Simulation summary

MgTi3Cu4 in R-3m / PBEsol+SOC / net moment 0.2 μB per atom